Computed values

| compound | case | functional | remark | result |
|---|---|---|---|---|
| V_O in amorphous In-Ga-Zn-O (In:Ga:Zn = 1:2:1 at. ratio) | sample #3, 171 atoms | r2SCAN meta-GGA | a learned potential made the glass; not checked against measurements; the RPA puts such levels lower in energy; corrected for the glass's own relaxation | energy of the conduction band minimum relative to the (+2/0) transition level, between each charge state's most favourable site -0.21 eV |
| reactant complex of the gas-phase reaction HfCpCl3 + Si(OCH3)(OSiH3)3 → Hf(CH3O)Cl3 + Si(OSiH3)3(cyclo[CHCHCHCHCH]) | singlet; second reactant: a molecular model of a methoxy group; surface modeled: silica | PBE0-D3(BJ)//ωB97X-D3(BJ) | not checked against measurements | ΔH_298 with respect to the isolated reactants -26.9 kJ/mol |
| amorphous InGaZnO4 of low density (4.75 g/cm³) | Zn atom (bonded to 3 O; 3.40 Å from the defect) at interstitial H (charge -1; as a hydroxyl; nearest metals Zn at 2.4 Å, In at 2.7 Å, Ga at 3.0 Å, Zn at 3.4 Å and Zn at 4.0 Å) | r2SCAN meta-GGA | not checked against measurements; a learned potential made the glass; metals trap two of the electrons, and in HSE06 such forms are almost never as stable as charge +1; includes a lasting rearrangement of the glass; without the cell's charged background, about 0.2 eV higher per unit of positive charge; with the core hole its sign may differ | initial-state Zn 1s core-level binding energy shift relative to the Zn average in the defect-free film 0.38 eV; initial-state Zn 1s core-level shift (CLS) from the same atom's binding energy in the pristine structure -0.19 eV |
| gas-phase addition reaction of WOF$_4$ with SiH$_4$ giving WH(SiH$_3$O)F$_4$ | - | transition-state theory with Eckart tunneling on CCSD(T)//ωB97X-D3(BJ) | not checked against measurements; may be far slower at low pressure; its basis overbinds saddles with such heavy atoms, so the barrier is probably too low | log10 k at 100 °C (high-pressure limit, k in cm³ molecule⁻¹ s⁻¹) -29.5; log10 k at 200 °C (high-pressure limit, k in cm³ molecule⁻¹ s⁻¹) -26.0; log10 k at 300 °C (high-pressure limit, k in cm³ molecule⁻¹ s⁻¹) -23.6; log10 k at 400 °C (high-pressure limit, k in cm³ molecule⁻¹ s⁻¹) -22.0 |